| Compound | Symmetry | Case | Method | Remark | Result |
|---|---|---|---|---|---|
| CoSi2 | Fm-3m | free-standing 0.71 nm thick (100) film, 5 atomic layers, both faces Si-terminated, with 7.1 Cl atoms/nm² adsorbed in an ordered layer on the top face, 300 K, current along [001] | RPBE on rescaled r2SCAN geometries | not checked against measurements | ballistic conductance per unit width at E − E_F = -0.2 eV 7.33 G₀/nm; ballistic conductance per unit width at E − E_F = -0.1 eV 6.92 G₀/nm; ballistic conductance per unit width at E − E_F = +0.1 eV 7.45 G₀/nm; ballistic conductance per unit width at E − E_F = +0.2 eV 7.16 G₀/nm |
| P in place of N at the 180° domain wall on (10-10) in wurtzite AlN | - | the zigzag inversion boundary IDB*, charge 0, one defect per 93 Å² of wall | r2SCAN on r2SCAN+rVV10 geometries | not checked against measurements | defect–domain-wall binding energy (positive = attractive) 0.031 eV; absolute value of the defect energy difference between the two domains 0.000 eV |
| the reaction Ir(MeCp)(chd)* + O* → Ir(cyclo[C(CH2)CHCHCHCH])(chd)* + OH* on Ir(111) | - | chd: 1,3-cyclohexadiene | harmonic transition-state theory on rev-vdW-DF2 | this method missed its lab check on barriers | log10 of the forward rate constant in s⁻¹ at 200 °C, per site at unit coverages 3.3; log10 of the forward rate constant in s⁻¹ at 300 °C, per site at unit coverages 4.9; log10 of the forward rate constant in s⁻¹ at 400 °C, per site at unit coverages 6.1; log10 of the backward rate constant in site⁻¹ s⁻¹ at 300 °C and unit coverages -16.1 |
| Cu_i in amorphous Ta₇₅Si₂₅ | - | geometry-optimized from the largest cavities, site average | PBEsol on r2SCAN geometries | the same calculation in r2SCAN missed its lab check; a learned potential made the glass; some hops don't start from their lowest state; single hops understate the barrier to diffusion | energy barrier of the most facile single hop 0.93 eV; transition-state solution energy for the easiest hop, relative to bulk copper 1.64 eV |
| free-standing (100) slab of antipolar orthorhombic (Pbca) ZrO₂ with 6 cation layers | - | orientation referred to a 10.1 Å × 5.3 Å × 5.1 Å cell, in-plane strain ε_xx = ε_yy = -3%, uncovered faces | HSE06 on r2SCAN+rVV10 geometries | not checked against measurements; the k-mesh can miss a band edge | ionization energy averaged over both surfaces 8.41 eV; depth of the conduction band minimum below the vacuum level, averaged over both faces 3.35 eV; computed band gap (counting any surface states) 5.0 eV |
| bare Mo(110) versus amorphous Si2N2O with 1.7 NH2, 3.4 OH and 3.4 NH per nm² | - | initial uptake of Mo(CO)6 with no inhibitor, gas-phase precursor at a pressure of 10 Pa | transition-state theory on r2SCAN+rVV10 (no better than guessing on published processes) | this method missed its lab check on sticking probabilities; first steps on ideal surfaces, not a film's selectivity; one patch of a glass that a learned potential made; the slab has a lower form; this approach missed its lab check on selectivity; uptake on Mo(110) may be too high | orders of magnitude by which uptake on Mo(110) is faster than on Si₂N₂O at 150 °C 11.7; orders of magnitude by which uptake on Mo(110) is faster than on Si₂N₂O at 250 °C 10.2; orders of magnitude by which uptake on Mo(110) is faster than on Si₂N₂O at 350 °C 9.1 |
| SiGe:Sn (F-43m, N_Sn = 7.3×10²⁰ cm⁻³, 3.12% of Si sites) | - | chemically ordered alloy, periodic neutral impurities, r2SCAN lattice of the undoped host, spin-orbit coupling neglected | LAK on r2SCAN geometries | not checked against measurements | zone-folding-corrected conduction-band group velocity relative to the undoped band's, at the Fermi level that one electron per dopant would give 1; spectral weight retained by the unfolded CB at the energy that one electron per dopant would fill it to 97 %; Sn-projected weight of the conduction band at the E_F expected for one electron per dopant 1.7 %; wavefunction weight of the undoped conduction band on the replaced atom, at the nominal Fermi level for one electron per impurity atom 1.5 % |
| breaking of the Ge-Si bond in a cluster model of SiGe, Ge(SiH₃)₂(OH)-SiH₃, on reaction with OH⁻ in the aqueous phase | - | 3 additional explicit water molecules, 1 M etchant, direct pathway without adduct formation | ωB97M-V/SMD//B3LYP-D4 | this method missed its lab check; ωB97M-V's barriers for Ge and SiGe are far above those from measured etch rates | electronic part (gas phase) of the Gibbs activation barrier at 25 °C -27.5 kJ mol⁻¹; implicit-solvent correction to the activation free energy at 25 °C 66.7 kJ mol⁻¹; zero-point energy contribution to the Gibbs free energy of activation at 25 °C -3.8 kJ mol⁻¹; finite-temperature enthalpy correction to the Gibbs free energy barrier (without ZPVE) at 25 °C -0.1 kJ mol⁻¹; -TΔS term in the Gibbs free energy barrier at 25 °C 52.1 kJ mol⁻¹ |
| otherwise hydrogen-terminated 4H-SiC(0001) surface with steps one bilayer high | - | reaction H(g) + F* → HF(g) (abstraction by a radical) at a surface C atom at a step's edge, H* on an C next to the site, 2.62 nm² cell | ωB97M-V//r2SCAN+rVV10 | not checked against measurements | reactant adsorption energy (negative if bound) 0.04 eV; reaction energy from separated reactants to separated products -1.71 eV; energy of reaction from isolated reactants to adsorbed products, before any product desorbs -1.89 eV; E_des (product) 0.18 eV |
| Si-terminated C49-TiSi₂(021) (lattice parameters a < c < b) covered with atomic oxygen | - | 1.36 nm² surface supercell | rev-vdW-DF2 | not checked against measurements; lies above a mixture of thinner and denser layers in rev-vdW-DF2 | average formation energy per adsorbate with respect to O₂ gas, 5.9 adsorbates/nm² -3.69 eV; average formation energy per adsorbate with respect to O₂ gas, 7.4 adsorbates/nm² -3.64 eV |
| Si(110) surface with each topmost Si atom bonded to one H atom | - | etch step (*Si)(*SiH)2SiH + HBr(g) → (*Si)(*SiH)SiHBr + *SiH2 (HBr breaking the Si-Si chain bond), 1.25 nm² supercell | r2SCAN+rVV10 | this method missed its lab check on barriers | activation barrier relative to the adsorbed reactants 1.59 eV; transition-state energy relative to the separated reactants 1.43 eV; ΔE‡_rev 1.33 eV; E_a,overall (largest value of later-state energy minus earlier-state energy) 1.59 eV |
| the gas-phase ion-pair formation e⁻ + CoF2(OH) → CoF(OH)⁺ + F⁻ + e⁻ | - | - | r2SCAN-D4//ωB97X-D3(BJ) | not checked against measurements | thermochemical reaction threshold ΔE(0 K) 10.05 eV |
| molybdenum silicide (MoSi₂) | I4/mmm, No. 139 | mode I cleavage on (001), C11b-type structure | r2SCAN meta-GGA | this method missed its lab check; leaves out plastic flow and lattice trapping | lowest mode-I Griffith critical stress intensity K_G among all crack-front directions 1.57 MPa m^0.5; Griffith K_Ic for the toughest crack-front direction 1.58 MPa m^0.5 |
| the aqueous cleavage of the Si-N bond of Si(NH2)2F-N(SiH3)2 (a cluster model of silicon nitride) by OH⁻ | - | 3 further explicit waters, etchant at 1 mol/L, associative path | ωB97M-V/SMD//B3LYP-D4 | this method missed its lab check | reactant-complex free energy at 25 °C, referenced to the free reactants 35.3 kJ mol⁻¹; Gibbs free energy of the first transition state (Si-O bond formation and H transfer) relative to the separated reactants at 25 °C 49.7 kJ mol⁻¹; ΔG_IM relative to the sum of the isolated reactants (adduct intermediate, T = 25 °C) -6.9 kJ mol⁻¹; Gibbs free energy of TS2 (Si–N bond cleavage) relative to the separated reactants at 25 °C 40.6 kJ mol⁻¹; Gibbs free energy change from the separated reactants to the product complex at 25 °C -30.8 kJ mol⁻¹ |
| gas-phase electron-impact dissociative ionization ZrCl₄(CO) + e⁻ → CO⁺ + ZrCl₄ + 2e⁻ | - | - | PBE0-D3(BJ)//ωB97X-D3(BJ) | not checked against measurements | thermochemical reaction threshold ΔE(0 K) 14.25 eV |
| tBuCOOH adsorbed on TiN(111), with a full layer of O in the places of the next N, and H on one O in three | - | associative (non-dissociative) adsorption at 1.08 nm⁻² | r2SCAN+rVV10 | an idealized termination | sum of the net atomic Bader charges over the adsorbate -0.01 e; adsorbate-induced work function change 0.06 eV |
| reduced-density amorphous InGaZnO₄ (ρ = 5.24 g cm⁻³) | - | In atom (bonded to 5 O; 3.68 Å from the defect) at an O vacancy (charge +2; the missing O was bonded to 1 Ga and 3 Zn; nearest metals Zn at 1.8 Å, Ga at 2.0 Å, Zn at 2.8 Å, Zn at 2.8 Å and In at 3.5 Å) | HSE06 on r2SCAN geometries | such values missed their lab check, which had only other elements; a learned potential made the glass; includes a lasting rearrangement of the glass; the sign means little, as η is near 1 | nuclear quadrupole interaction constant C_Q(¹¹⁵In) -138 MHz |
| substitutional S at the Ni site 0.2 Å below the Al/Ni-terminated NiAl(110) surface | - | sulfur relaxes away from the ideal site | rev-vdW-DF2 | this method missed its lab check on pure metals | substitutional incorporation energy of S from H₂S gas, with H₂ released and the displaced Ni placed in ferromagnetic solid Ni -0.80 eV; E_seg (vs. equivalent site 4.2 Å deep, negative when this site is preferred) -3.12 eV |
| amorphous Ta₂O₅ with 4.7×10¹⁴ OH/cm² | - | tetrakis(dimethylamido)hafnium adsorbed on a full inhibitor layer of acetylacetone (enol) (bound by Hacac + OH* → C5H7O2* + H2O; 3.1 per nm²), less one molecule per cell,, 1.27 nm² surface unit cell | HSE06-D3(BJ)//r2SCAN+rVV10 | not checked against measurements; one patch of a glass that a learned potential made; the slab has a lower form | energy change on adsorption of the intact molecule (negative if bound) -0.84 eV |
| β-Si₃N₄ | P6₃/m, No. 176 | yttrium-for-silicon substitution, charge-state-specific ground-state geometry | HSE06 hybrid DFT | not checked against measurements | formation energy change ΔE_form at the VBM for defect charge -1 and a -1.5% hydrostatic change in cell volume 420 meV; formation energy change ΔE_form at the VBM for defect charge -1 and a +1.5% hydrostatic change in cell volume -415 meV; strain-induced shift in formation energy under -2% in-plane biaxial strain on (001), q = -1, E_F = E_VBM 682 meV; strain-induced shift in formation energy under +2% in-plane biaxial strain on (001), q = -1, E_F = E_VBM -772 meV; change in defect formation energy at -1% strain under uniaxial stress along [100] for charge state -1, most favorable orientation, Fermi level at the VBM 46 meV; change in defect formation energy at +1% strain under uniaxial stress along [100] for charge state -1, most favorable orientation, Fermi level at the VBM -182 meV |
| dissociation step *Al(CH₃)₂Cl → *Al(CH₃)Cl + *CH₃ on the (110) facet of RhAl terminated by both Al and Rh | - | - | RPBE//rev-vdW-DF2 | this method puts whole depositions too far uphill | ΔE_rxn (species adsorbed separately) -0.16 eV |
| the reaction cyclo[CH2CH2CH2CHCH]* → cyclo[CH2CH2CHCHCH]* + H* on Ni-terminated δ-Ni2Si(100) (axes b < a < c) | - | - | RPBE//rev-vdW-DF2 | not checked against measurements | ΔE_rxn (species adsorbed separately) 0.54 eV |
| α-quartz SiO₂ | - | fluorine diffusing interstitially, path: the lowest for long-range travel along one line, charge -1 | r2SCAN meta-GGA | a rival form or path lies close; not checked against measurements | migration barrier at a hydrostatic volumetric strain of -1.5% 0.230 eV; migration barrier at a hydrostatic volumetric strain of +1.5% 0.267 eV; hopping barrier for (001) biaxial strain of -2% 0.169 eV; E_m under [100] uniaxial stress at -1% strain (most favourable orientation) 0.229 eV; E_m under [100] uniaxial stress at +1% strain (most favourable orientation) 0.293 eV |
| gaseous CoCp(C2H4) | - | name: (cyclopentadienyl)(ethylene)cobalt | ωB97M-V without VV10//ωB97X-D3(BJ) | not checked against measurements | static isotropic electronic polarizability α_iso 16.0 Å^3 |
| Au cluster with 5 atoms on Ru(0001) | - | lowest total energy among the structures sampled, no cluster-surface reaction | r2SCAN+rVV10 | this method missed its lab check; a larger cell may hold a lower, longer shape | E/atom above the bulk metal -0.09 eV; per-atom atomization energy of the supported cluster, to free atoms and the bare surface 3.91 eV; energy cost of dividing into two surface-bound clusters with 3 and 2 atoms 0.32 eV |
| loss of neutral Ag from gas-phase Ag(N₂)⁺ to give N₂⁺ | - | - | ωB97M-V//ωB97X-D3(BJ) | not checked against measurements; unsure, as CCSD(T) disagrees | dissociation energy at 0 K 9.25 eV |
| the gas-phase dissociative electron attachment e⁻ + Ni(iPr-amd) → Ni⁻ + iPr-amd | - | iPr-amd: N,N'-diisopropylacetamidinato | B2GP-PLYP-D3(BJ)//ωB97X-D3(BJ) | not checked against measurements | thermochemical reaction threshold ΔE(0 K) 2.45 eV |
| gaseous TiCl3(NH3)⁺ | - | cation of: amminetrichlorotitanium | ωB97M-V//ωB97X-D3(BJ) | - | multiplicity of the electronic ground state 1 |
| W(110) surface reaction step Al(CH₃)₂(s) + WO₂Cl₂(s) → Al(CH₃)₂Cl(s) + WO₂Cl(s), with (s) denoting an adsorbed surface species | - | - | harmonic transition-state theory on r2SCAN+rVV10//rev-vdW-DF2 | the same calculation in rev-vdW-DF2 missed its lab check on barriers; a pose with a barely broken bond is lower; only an estimate, as no saddle converged | log10 of the forward rate constant in s⁻¹ at 200 °C, per site at unit coverages 11.0; log10 of the forward rate constant in s⁻¹ at 300 °C, per site at unit coverages 11.2; log10 of the forward rate constant in s⁻¹ at 400 °C, per site at unit coverages 11.3 |
| second intermediate in the aqueous oxidation of the Si-Si bond of Si(SiH3)(OH)2-SiH3 (a cluster model of silicon) by H2O2 | - | 3 further explicit waters, etchant at 1 mol/L, multistep oxidation; at this point: adduct | ωB97M-V/SMD//B3LYP-D4 | - | Wiberg bond index (WBI) for the Si-Si bond to the departing group 0.91; intrinsic atomic orbital (IAO) charge on the Si center 1.04 e; IAO charge q(Si) of the leaving atom 0.34 e |
| In-Ga-Zn oxide (amorphous, 1:3:6 metal atomic ratio) | - | Zn atom (bonded to 4 O; 2.06 Å from the defect) at an O vacancy (charge +2; the missing O was bonded to 1 Ga and 3 Zn; nearest metals Zn at 2.1 Å, Ga at 2.3 Å, Zn at 2.5 Å, Zn at 2.6 Å and Zn at 3.1 Å) | r2SCAN meta-GGA | such values missed their lab check; a learned potential made the glass; includes a lasting rearrangement of the glass | ⁶⁷Zn quadrupolar coupling constant C_Q 29.6 MHz; quadrupole asymmetry parameter η 0.38 |
| vacuum-separated Hf₀.₅Zr₀.₅O₂ (112) slab containing 4 cation planes and constructed from the tetragonal structure (space group P42/nmc) | - | indices in the a, b, c = 3.6, 3.6, 5.2 Å setting, Hf/Zr alternating plane by plane, adsorbate-free | PBEsol on r2SCAN+rVV10 geometries | not checked against measurements | parent bulk phase energy with the monoclinic (P21/c) bulk set to zero 106.6 meV per cation |